According to GGA-PBE, a neutral aluminum self-interstitial in Al4As3Sb [R3m] (32-atom cell) has a largest shift of a host atom of 0.133 Å. At the GGA-PBEsol level, a neutral interstitial oxygen atom in Al5Ti2 [R-3m] (28-atom cell) shows a largest shift of a host atom of 0.076 Å. According to GGA-PBE, a neutral interstitial fluorine atom in AlInO3 [R32] (40-atom cell) has a largest shift of a host atom of 0.782 Å. At the GGA-PBEsol level, a neutral Ag interstitial in AgBiS2 [R-3m] (28-atom cell) shows a largest shift of a host atom of 0.431 Å. At the GGA-PBEsol level, a neutral O interstitial in Zr3Si3N8 [R3] (28-atom cell) shows a largest shift of a host atom of 0.785 Å. According to GGA-PBEsol, a neutral oxygen self-interstitial in AlGaO3 [R-3] (40-atom cell) has a largest shift of a host atom of 0.725 Å. According to GGA-PBE, a neutral interstitial hydrogen atom in CdGaInSe4 [I-4] (35-atom cell) has a largest shift of a host atom of 0.410 Å. At the GGA-PBEsol level, a neutral interstitial lithium atom in Al2GaInSe6 [R3] (30-atom cell) shows a largest shift of a host atom of 0.289 Å. According to GGA-PBEsol, a neutral interstitial hydrogen atom in β-Co (27-atom cell) has a largest shift of a host atom of 0.039 Å. According to GGA-PBE, a neutral H interstitial in β-Ge3N4 [P63/m] (28-atom cell) has a largest shift of a host atom of 0.286 Å. At the GGA-PBEsol level, a neutral N interstitial in Sc3InN4 [Cmmm] (32-atom cell) shows a largest shift of a host atom of 0.364 Å. At the GGA-PBE level, a neutral interstitial hydrogen atom in zinc blende GeSi (54-atom cell) shows a largest shift of a host atom of 0.474 Å. According to r²SCAN, a neutral interstitial krypton atom in alpha-F3Fe (32-atom cell) (remark: not the ground state) has a largest shift of a host atom of 0.593 Å. At the GGA-PBEsol level, a neutral arsenic self-interstitial in Al2AsGa2P3 [Pm] (32-atom cell) shows a largest shift of a host atom of 0.874 Å. At the PBE+D3(BJ) level, a neutral oxygen vacancy in Hg2O4Si [Fddd] (28-atom cell) shows a largest shift of a host atom of 0.714 Å. According to r²SCAN, a neutral oxygen self-interstitial in scheelite-type MoO4Sr [I41/a] (24-atom cell) has a largest shift of a host atom of 0.606 Å. According to GGA-PBEsol, a neutral Cu interstitial in HgZnO2 [R3m] (28-atom cell) has a largest shift of a host atom of 0.643 Å. According to r²SCAN, a neutral copper self-interstitial in Cu2Te2Tl [I4/mmm] (25-atom cell) has a largest shift of a host atom of 0.402 Å. At the LDA level, a neutral Mg interstitial in Mg2SnSiN4 [I-4] (32-atom cell) shows a largest shift of a host atom of 0.790 Å. At the GGA-PBE level, a neutral fluorine self-interstitial in AgF2H [R-3m] (52-atom cell) shows a largest shift of a host atom of 0.648 Å. At the GGA-PBEsol level, a neutral interstitial lithium atom in Ge3N8Sn3 [R-3m] (28-atom cell) shows a largest shift of a host atom of 0.269 Å. According to GGA-PBE, a neutral interstitial hydrogen atom in Mg4O8SiSn [F-43m] (28-atom cell) has a largest shift of a host atom of 0.267 Å. At the GGA-PBE level, a neutral carbon self-interstitial in C4MoSi3 [P3m1] (32-atom cell) shows a largest shift of a host atom of 0.388 Å. At the r²SCAN level, a neutral thallium vacancy in Ni2S2Tl [I4/mmm] (25-atom cell) shows a largest shift of a host atom of 0.182 Å. According to GGA-PBE, a neutral oxygen vacancy (site 6 of 6) in Hf3O8Zr [Pmm2] (24-atom cell) has a largest shift of a host atom of 0.094 Å. According to GGA-PBEsol, a neutral K interstitial in KLiTa2O6 [R3] (30-atom cell) has a largest shift of a host atom of 3.784 Å. At the GGA-PBEsol level, a neutral interstitial nitrogen atom in AlTa [P4/mmm] (32-atom cell) shows a largest shift of a host atom of 0.182 Å. According to PBE+D3(BJ), a neutral H interstitial in W4SSe7 [P3m1] (36-atom cell) has a largest shift of a host atom of 0.048 Å. According to r²SCAN, a neutral cadmium self-interstitial in CdSe2Zn [R3m] (28-atom cell) has a largest shift of a host atom of 2.921 Å. According to GGA-PBE, a neutral interstitial oxygen atom in MoN [P63/mmc] (32-atom cell) has a largest shift of a host atom of 0.341 Å. At the r²SCAN level, a neutral interstitial carbon atom in IrNb3 [Pm-3n] (32-atom cell) shows a largest shift of a host atom of 0.383 Å. According to GGA-PBEsol, a neutral chlorine self-interstitial in rock salt AgCl [Fm-3m] (32-atom cell) has a largest shift of a host atom of 0.838 Å.